Calculated properties

According to r2SCAN+U, CeKCs<sub>2</sub>Br<sub>6</sub> (Fm-3m) has a formation energy per atom of -2.1 eV atom⁻¹.
At the r2SCAN shifted to the HSE06 gap level, KLiSe (P4/nmm) shows a photon energy hν at the 1 per micron onset of direct absorption of 3.59 eV, a calculated E<sub>onset</sub> − E<sub>g</sub> of 0.05 eV, a photon energy hν at the 10 per micron onset of direct absorption of 4.35 eV, an α<sub>dir</sub>(589 nm) of 0.00 per μm and an ideal solar cell efficiency for a 0.5 μm thick absorber with direct absorption only of 0.9 %.
According to DFT (r2SCAN), Zn<sub>2</sub>CoNb (F-43m) has a bulk modulus B of 152 GPa.
According to r2SCAN shifted to the HSE06 gap, PtMnLi<sub>3</sub>O<sub>6</sub> (C2) has a calculated E<sub>onset</sub> − E<sub>g</sub> of 0.13 eV, a photon energy hν at the 10 per micron onset of direct absorption of 0.79 eV, an α<sub>dir</sub>(589 nm) of 7.2 per μm and an ideal solar cell efficiency for a 0.5 μm thick absorber with direct absorption only of 18.0 %.